| crystal | case | method | remark | E_FS relative to neutral passivated site + hole at InP VBM [eV] |
|---|---|---|---|---|
| an In dangling bond (backed by two P and one O) near the interface of HfO2 on In-terminated InP(001) | 0.9 Å into the InP from interface 2, the lower cation-terminated (001) face of InP against HfO2, total charge +1, reaction: In-H → bare In + H in a nearby bond | hybrid DFT (HSE06) | one path at one site in one model; an end point may not be fully relaxed; the products have a lower arrangement; not checked against measurements | -0.32 |